Task: estimate the r2SCAN result for BaAl2TiO6 in #123.
Answer: heat of formation -2.81 eV atom⁻¹

Q: What does LAK give for ScNbB4 in #191?
A: The heat of formation is -0.88 eV atom⁻¹.

Q: What does optB88-vdW give for Cu2Cd3Sn3O8 in P4mm (remark: doubtful: it includes the strain energy of another functional's geometry)?
A: The heat of formation is -0.97 eV atom⁻¹.

Q: What does r2SCAN+SOC give for Cu6SeS5 in #156 (remark: doubtful: it includes the strain energy of another functional's geometry)?
A: The heat of formation is -0.28 eV atom⁻¹.